Calculated properties

r2SCAN gives the (001) surface of CaMnIrGe2 (calcium manganese iridium germanide) (space group I-4m2, no. 119) (Ca-terminated, with Ge beneath and, on the other side, Ge-terminated, with MnIr beneath) a γ_avg of 1.19 J/m2 and a directionally averaged mean tensile surface stress f of 0.7 N/m.

r2SCAN predicts that a (100)-oriented L12 zirconium trialuminide surface (ZrAl-terminated, with 2 Al beneath and, on the other side, terminated by 2 Al, with ZrAl beneath) has a γ_avg of 1.55 J/m2 and a directionally averaged mean tensile surface stress f of 2.2 N/m.

r2SCAN predicts that the (101) surface of ScTiCu4Ga2 intermetallic (space group P4/mmm, no. 123) (Cu-terminated, with 2 Ga beneath and, on the other side, Cu-terminated, with ScTi beneath) has a γ_avg of 1.80 J/m2 and a directionally averaged mean tensile surface stress f of 2.0 N/m.

r2SCAN gives a (100)-oriented Zr4C3N surface (space group Pm-3m, no. 221) (Zr2C2-terminated, with Zr2CN beneath and, on the other side, Zr2CN-terminated, with Zr2C2 beneath) a γ_avg of 1.64 J/m2 and a directionally averaged mean tensile surface stress f of 2.8 N/m.

r2SCAN predicts that the (111) surface of Ni2FeO4 (space group Fd-3m) (ending in Ni over Fe and, on the other side, ending in Fe over 3 O) has a γ_avg of 1.84 J/m2 and a directionally averaged mean tensile surface stress f of -0.7 N/m.

r2SCAN gives the (100) surface of LaTi2Al20 (space group Fd-3m) (ending in La (out of LaAl4) over 4 Al and, on the other side, ending in 2 Al over 4 Al (out of LaAl4) and 2 Al) a γ_avg of 1.32 J/m2 and a directionally averaged mean tensile surface stress f of 2.0 N/m.

r2SCAN predicts that a (011)-oriented InMgAg2F7 weberite surface (terminated by a half-occupied layer of F, with F and F beneath and, on the other side, terminated by a half-occupied layer of F, with F beneath) has a γ_avg of 0.58 J/m2, an ESS − EV (filled surface states) of 0.36 eV and a directionally averaged mean tensile surface stress f of 0.6 N/m.

r2SCAN predicts that the (10-11) surface of Ba6PdCu intermetallic (space group P-31c, no. 163) (Ba-terminated, with Ba and Cu beneath and, on the other side, Ba-terminated, with Ba, Ba and Pd beneath) has a γ_avg of 0.41 J/m2 and a directionally averaged mean tensile surface stress f of 0.1 N/m.

r2SCAN predicts that the (110) surface of Nb6RhPd intermetallic (space group Pm-3, no. 200) (terminated by a half-occupied layer of Nb, with RhPd beneath and, on the other side, terminated by a half-occupied layer of Nb, with 2 Nb and 2 Nb beneath) has a γ_avg of 2.71 J/m2 and a directionally averaged mean tensile surface stress f of 2.2 N/m.

r2SCAN predicts that the (100) surface of Pd3Pt2Ag intermetallic (space group P4/mmm, no. 123) (terminated by Pt (out of Pt2Ag), with 2 Pd (out of 3 Pd) and Pt2Ag beneath and, on the other side, terminated by Pd (out of 3 Pd), with PtAg (out of Pt2Ag) and 3 Pd beneath) has a γ_avg of 1.75 J/m2 and a directionally averaged mean tensile surface stress f of 2.1 N/m.

r2SCAN predicts that the (10-10) surface of Sc3Mn3Al7Si5 (scandium manganese aluminum silicide) (space group P6_3/mmc, no. 194) (terminated by 4 Al, with Si beneath and, on the other side, terminated by 2 Sc, with Al2Si2 beneath) has a γ_avg of 1.69 J/m2 and a directionally averaged mean tensile surface stress f of 1.2 N/m.

r2SCAN predicts that the (010) surface of Fe7Al12 intermetallic (space group P-1, no. 2) (Al-terminated, with Fe, Al, Al and FeAl beneath and, on the other side, Al-terminated, with Fe beneath) has a γ_avg of 1.74 J/m2 and a directionally averaged mean tensile surface stress f of 1.5 N/m.

r2SCAN gives the (11-20) surface of Sc6CoAl2 (space group P-62m) (ending in 2 Sc over CoAl2 and, on the other side, ending in Sc over 2 Sc) a γ_avg of 1.29 J/m2 and a directionally averaged mean tensile surface stress f of 1.0 N/m.

r2SCAN+rVV10 predicts that a (110)-oriented CdCu2GeTeSe3 surface (space group Cm, no. 8) (terminated by a half-occupied layer of Te, with Cu beneath and, on the other side, terminated by a half-occupied layer of Te, with Cd beneath) has a γ_avg of 0.61 J/m2 and a directionally averaged mean tensile surface stress f of 0.5 N/m.

r2SCAN predicts that the (010) surface of Ba3SrIr2O9 (space group C2/c) (ending in Ba (out of BaO) over O (out of BaO) and 4 O and, on the other side, ending in Ba (out of BaO) over 2 Sr, O (out of BaO) and 4 O) has a γ_avg of 0.97 J/m2 and a directionally averaged mean tensile surface stress f of 1.3 N/m.

r2SCAN+U gives a (01-12)-oriented KFe3Se2O14H6 surface (space group R-3m, no. 166) (O-terminated, with 3 O beneath and, on the other side, terminated by 2 O, with 2 H beneath) a γ_avg of 0.57 J/m2, an ESS − EV (filled surface states) of 0.59 eV and a directionally averaged mean tensile surface stress f of 0.6 N/m.